| crystal | space group | system | theory | remark | result | expt. |
|---|---|---|---|---|---|---|
| wurtzite ZnTe | P63mc | +2% uniaxial strain along [11-20], other dimensions held | AM05 | - | harmonic mean of the directional hole effective masses 0.231 m_0; strain energy E_s 2.707 meV atom⁻¹; σ (uniaxial, tension positive) 1.555 GPa | unstrained ZnTe (zincblende, F-43m): hole mass = 0.65 m_e |
| C₆H₃F₃ | C2/c | - | r2SCAN+D3(BJ)-ATM | doubtful | harmonic mean of the directional hole effective masses 6.691 m_0 | - |
| RbAsS₃ | Immm | - | mBEEF | - | harmonic mean of the directional hole effective masses 1.315 m_0 | - |
| Cu2Bi2O2SSe | P4mm | - | r2SCAN+D3(BJ) | - | harmonic mean of the directional hole effective masses 0.651 m_0 | - |